| formula | functional | result |
|---|---|---|
| Ca-first Sc3Si5/Si interface with 2/3 Ga in plane 2 and a doping concentration of 3 × 10²⁰ cm⁻³ | DFT-PBEsol | work of separation 2.26 J/m²; depth of the Fermi level E_F inside the slab's energy bands 0.00 eV |
| Y3Si5 contact to 3 × 10²⁰ cm⁻³ doped Si with Lu as the first layer | DFT-PBEsol | work of separation 2.76 J/m²; depth of the Fermi level E_F inside the slab's energy bands 0.015 eV |
| TiC electrode on a HfO2/SiO2 gate dielectric (2.1 nm/0.7 nm) with 3 oxygen-plane and 4 contact-plane vacancies and the second plane containing 3 nitrogen and 1 oxygen | PBEsol rigid separation | work of separation 10.9 J/m² |
| MoC/HfO2 (2.2 nm)/SiO2 (1 nm) with 2 Y in the cap plane and 4 Ti in the contact plane | DFT-PBE | work of separation 5.82 J/m² |
| 1.8 nm HfO2 film on 0.4 nm SiO2 with a top electrode of TiN, 3 N in the oxygen atomic layer and 4 Ru in the contact layer | DFT-PBE | work of separation 5.14 J/m² |
| CoSi2 on Si, type A, Ni first, doped to 3 × 10²⁰ cm⁻³ | Our DFT code (PBE) | work of separation 2.37 J/m²; depth of the Fermi level E_F inside the slab's energy bands 0.00 eV; log₁₀ ρ_c (p-type) -8.90 Ω cm² |
| Ta-segregated Σ5(310) GB in Ni | DFT-PBE | work of separation 4.22 J/m²; E_seg -1.14 eV per solute; strengthening/embrittling energy (positive if embrittling) -0.803 eV per solute; energy of segregation of the least tightly bound solute -1.14 eV |
| Σ5(210) symmetric tilt grain boundary of Cu with segregated B and Zr | VASP (PBEsol) | work of separation 3.63 J/m²; E_seg -1.76 eV per solute; excess free volume per unit boundary area 0.990 Å |